TaSi3C3Sn (Pmm2), on the lattice of GeSi3C3Sn by PBE → mean distance to the nearest neighbour 2.013 Å, mean distance from the Ta site to its 4 nearest neighbours 2.694 Å
WMoTe4, sheet, -1% biaxial strain in its plane by PBEsol → mean distance to the nearest neighbour 2.721 Å, height between the outermost atoms 4.168 Å, shortest distance from Te to its first shell of neighbours 2.685 Å, longest distance from Te to its first shell of neighbours 2.793 Å
Hf2Co3Pt3B2 (P4mm), on the lattice of Hf2Rh3Pt3B2 by PBE → mean distance to the nearest neighbour 2.227 Å, mean distance from the Co site to its first shell of neighbours 1.988 Å
Bi3SbTe6, sheet, +1.6% biaxial strain in its plane by r2SCAN → mean distance to the nearest neighbour 3.073 Å, height between the outermost atoms 7.401 Å, shortest distance from Bi to its first shell of neighbours 3.046 Å, longest distance from Bi to its first shell of neighbours 3.322 Å
S1 Se1 W1 (P3̄m1, #164), +2.4% biaxial strain in the (0001) plane, other dimensions held by PBE+D3(BJ) → mean distance to the nearest neighbour 2.469 Å, shortest distance from S to its first shell of neighbours 2.431 Å, longest distance from S to its first shell of neighbours 2.431 Å
Al1 Ga4 In2 Sc1 Se12 (P1, #1), +1.5% biaxial strain in the (010) plane, other dimensions held by PBEsol → mean distance to the nearest neighbour 2.517 Å, shortest distance from Ga to its first shell of neighbours 2.442 Å, longest distance from Ga to its first shell of neighbours 2.758 Å
CuSn4As3 (P-6m2), on the lattice of CuCd4As3 by PBEsol → mean distance to the nearest neighbour 2.663 Å, mean distance from the Sn site to its first shell of neighbours 2.980 Å
Sb3 Te6 Y1, atomically thin sheet, on the lattice of BiSb3Te6 by PBEsol → mean distance to the nearest neighbour 2.968 Å, height between the outermost atoms 7.357 Å, mean distance from the Y site to its 6 nearest neighbours 3.058 Å
thallium hexafluoroarsenate (R3̄, #148), on the lattice of KAsF6 by r2SCAN → mean distance to the nearest neighbour 1.883 Å, mean distance from the Tl site to its 12 nearest neighbours 2.916 Å
Ga5PAs4 (R3m), +1.5% biaxial strain in the (0001) plane, other dimensions held by r2SCAN → mean distance to the nearest neighbour 2.443 Å, shortest distance from Ga to its first shell of neighbours 2.374 Å, longest distance from Ga to its first shell of neighbours 2.471 Å
Pb3 S5 Sn2 (C2/m, #12), +2.25% shear strain between [100] and [010] by r2SCAN → mean distance to the nearest neighbour 2.818 Å, longest distance from Sn to its first shell of neighbours 3.279 Å
Ca2HfZrO6 (Fm-3m), on the lattice of Sr2HfZrO6 by PBEsol → mean distance to the nearest neighbour 2.222 Å, mean distance from the Ca site to its 12 nearest neighbours 2.910 Å
ordered Hf₀.₅Zr₀.₅O₂ (P2₁/m, #11), +2.25% shear strain between [001] and [010] by PBE → mean distance to the nearest neighbour 2.066 Å, shortest distance from Zr to its first shell of neighbours 2.076 Å, longest distance from Zr to its first shell of neighbours 2.084 Å
I1 K1 Se3 (R3m, #160), on the lattice of KS3I by PBEsol → mean distance to the nearest neighbour 2.641 Å, mean distance from the Se site to its first shell of neighbours 2.436 Å
Al1 Cu1 Ir1 (P3m1, #156), on the lattice of CoCuAl by PBEsol → mean distance to the nearest neighbour 2.459 Å, mean distance from the Ir site to its 12 nearest neighbours 2.584 Å
ordered In₀.₂₅Sc₀.₂₅Al₀.₅N (R3̄m, #166), on the lattice of YScAl2N4 by PBEsol → mean distance to the nearest neighbour 2.154 Å, mean distance from the In site to its 6 nearest neighbours 2.309 Å